Computed values

Calculations on the reaction Ni(Me-amd)2* → Ni(Me-amd)* + Me-amd* on Al-terminated NiAl(100) (Me-amd: N,N'-dimethylacetamidinate) with RPBE//rev-vdW-DF2 yield an activation barrier from the adsorbed reactant of 0.33 eV and an energy of the transition state relative to the gas-phase reactant of -3.31 eV.

Calculations on the aqueous reaction SiF3(SiF3) + H2O → SiHF3 + SiF3(OH) (undissociated molecules at 1 mol/L in pure water, no explicit solvent) with ωB97M-V/C-PCM//B3LYP-D4 (remark: checked against only a few measurements) yield a Gibbs energy of reaction at 25 °C of -159.3 kJ/mol.

With PBEsol + non-self-consistent spin-orbit coupling on rescaled r2SCAN geometries, we obtain for a free-standing 1.08 nm thick (0001) film of Os [P63/mmc] (5 atomic layers, with 7.7 F atoms/nm² adsorbed in an ordered layer on the top face, 300 K, current along [11-20]) (remark: not checked against measurements) a ballistic conductance per width (Fermi level shifted by -0.2 eV) of 13.4 G₀/nm, a ballistic conductance per width (Fermi level shifted by -0.1 eV) of 13.8 G₀/nm, a ballistic conductance per width (Fermi level shifted by +0.1 eV) of 15.5 G₀/nm and a ballistic conductance per width (Fermi level shifted by +0.2 eV) of 16.5 G₀/nm.

Calculations on Tc on Ti's site in rutile TiO2 [P42/mnm] (charge -1, spin 1, about D2h symmetry, nucleus: Ti with 6 O at 1.86 to 2.05 Å, 2.84 Å from the atom with the most spin, mean of 2 alike) with DD-PBE0 on HSE06 geometries yield a net spin on the atom (in its Voronoi cell) of -0.039 electrons.

With PBEsol ΔSCF on r2SCAN+rVV10 geometries, we obtain for a surface Hf atom (bonded to 3 O and 5 F, and to N of the adsorbate; 1.6 Å below the adsorbate-free surface's top heavy atom) beside intact adsorbed Zr(NMe2)4 on surface-fluorinated ($\bar{1}$11)-oriented monoclinic HfO$_2$ (fluorine areal density 18.3 nm⁻²) (adsorbed at a surface density of 0.76 × 10¹⁴ per cm²) (remark: its lab check passed, but had no case like this; the surface is metastable, as it has a lower form; a bond of the surface opens; less sure, as electrons probably drifted into a level that the hole pulls down; less sure for a transition metal in a compound) a core-level Hf 4f7/2 binding-energy shift (relative to the substrate's own line) of 1.10 eV.

With harmonic transition-state theory on r2SCAN+rVV10//rev-vdW-DF2, we obtain for the reaction MoCp2Cl2* → Mo(cyclo[CCHCHCHCH])CpCl2* + H* on Mo(110) precovered with 14.3 Zn per nm² (slab area 1.75 × 10⁻¹⁴ cm² per cell) (remark: the same calculation in rev-vdW-DF2 missed its lab check on clean surfaces' barriers; the barrier may be too high, as the path starts above the reactants' lowest state; may be too fast, as any rise to the separated fragments isn't counted) a log10 of the forward rate constant in s⁻¹ (200 °C) of 2.7, a log10 of the forward rate constant in s⁻¹ (300 °C) of 4.4, a log10 of the forward rate constant in s⁻¹ (400 °C) of 5.6 and a log10 of the reaction probability per collision from the gas (300 °C) of -0.2.

Calculations on an O atom (bonded to 3 Ga; 3.81 Å from the defect) at an O vacancy (charge +2; the missing O was bonded to 3 Ga; nearest metals Ga at 2.3 Å, Ga at 2.3 Å, Ga at 2.9 Å, Ga at 3.0 Å and Zn at 3.3 Å) in amorphous Ga-Zn oxide (Ga:Zn = 5:1) with DFT (r2SCAN) (remark: not checked against measurements; a learned potential made the glass; includes a lasting rearrangement of the glass; without the cell's charged background, about 0.2 eV higher per unit of positive charge; with the core hole its sign may differ) yield an initial-state O 1s binding-energy shift (relative to its element's mean in the defect-free film) of -0.04 eV and an initial-state O 1s binding-energy shift (relative to the same atom without the defect) of -0.03 eV.

Calculations on the first-order saddle point on the gas-phase ligand-exchange pathway from CrO$_2$Cl$_2$ + SiH$_2$Cl$_2$ to CrH(O)$_2$Cl + SiHCl$_3$ (reaction path with 2S+1 = 1) with ωB97X-D3(BJ) yield a Cr-Cl distance (breaking bond) of 2.34 Å, a Cr-Cl Mayer bond order (breaking bond) of 0.68, a Si-H distance (breaking bond) of 1.62 Å, a Si-H Mayer bond order (breaking bond) of 0.43, a Cr-H distance (forming bond) of 1.66 Å and a Cr-H Mayer bond order (forming bond) of 0.45.

With r2SCAN+rVV10, we obtain for a gain peak (mostly the symmetric N-H stretch of NH2 bonded to two Rh) in the infrared difference spectrum (after less before, reacting groups only, field normal to the surface, 20 cm-1 line width) of the step N2H4 → NH2* + NH2* (N2H4 dissociates at its N-N bond) on bare Rh(111) (1.0 nm² cell) (remark: not checked against measurements; the product may have lower forms) an infrared intensity gained (per cell, as that of one line of the same height) of 3.0 km/mol.

Calculations on a freestanding 3.11-nm-thick (111)-oriented thin film of Ir [Fm$\bar{3}$m] (14 layers of atoms, upper face decorated with ordered fluorine adatoms at an areal density of 7.8 nm⁻²) with RPBE on rescaled r2SCAN geometries (remark: this method missed its lab check on elements' work functions) yield a work function (mean of the top and bottom faces) of 6.30 eV.

With RPBE on rescaled r2SCAN geometries, we obtain for the point defect S$_\text{i}$ in Ni$_2$Si [Pnma] (ground-state site, S source gas: S$_2$) (remark: not checked against measurements; the small cell strains the interstitial, raising its energy) a solution energy (without zero-point energy) of 3.62 eV and a solution energy (with zero-point energy from r2SCAN) of 3.66 eV.

Calculations on V_Ga near the interface of SiO$_2$ on the polar faces of GaN (3.9 Å into the GaN from interface 2, the N face, (000-1), of GaN against SiO2, at a site bonded to 4 N, Fermi level at the VBM of GaN, against α-Ga) with DFT (r2SCAN) (remark: one site in one model; the defect moves or rebonds away from this site; not checked against measurements) yield a formation energy (charge +1) of 7.30 eV.

Calculations on the point defect In$_\text{C}$ in TaC [Fm$\bar{3}$m] with RPBE on r2SCAN geometries (remark: not checked against measurements) yield a solution energy (against bulk In and diamond) of 8.41 eV.

Calculations on a Ga atom (bonded to 4 O; 3.84 Å from the defect) at an O vacancy (charge +2; the missing O was bonded to 2 Ga and 1 Zn; nearest metals Zn at 2.5 Å, Ga at 2.9 Å, Ga at 2.9 Å, Zn at 2.9 Å and Ga at 3.1 Å) in amorphous Ga-Zn oxide (Ga:Zn = 1:1) with LAK on r2SCAN geometries (remark: such values missed their lab check; a learned potential made the glass; includes a lasting rearrangement of the glass) yield a quadrupole coupling C_Q of ⁷¹Ga of -18.2 MHz.

Calculations on Mg$_\text{B}$–N$_\text{B}$ in h-BN (at the measured lattice, charge -1, atom: N with 2 B at 1.38 to 1.39 Å and 1 Mg at 1.91 Å, 1.6 Å from the defect) with PBEsol ΔSCF on r2SCAN geometries (remark: such values missed their lab check) yield a core-level N 1s binding-energy shift (relative to the perfect crystal) of -3.13 eV.

Calculations on an O vacancy near the interface of orthorhombic HfO2(100) on amorphous Al2O3 (5.9 Å into the orthorhombic HfO2 from interface 1, at a site bonded to 3 Hf) with hybrid DFT (HSE06) (remark: one site in one model; a metastable level; this method missed its lab check) yield a vertical level above valence band of orthorhombic HfO2 (charge +1 to 0) of 5.15 eV, a relaxation energy after the vertical transition (charge +1 to 0) of 1.00 eV, a vertical level above valence band of orthorhombic HfO2 (charge 0 to +1) of 3.07 eV, a relaxation energy after the vertical transition (charge 0 to +1) of 1.08 eV and a mass-weighted displacement ΔQ between the charge states (+1/0) of 3.7 amu^½ Å.